First-principles data

- cuprite-type Ag$_{2}$O: PBEsol C$_{11}$ 89.31 GPa, C$_{12}$ 87.13 GPa, C$_{44}$ -2.05 GPa